First-principles data

compound, space group, case, functional, volume [Å³/atom]
Ge₃Ni₄Pt₄Si₅, Pm, +1.2% [010] uniaxial strain, DFT-PBEsol, 13.9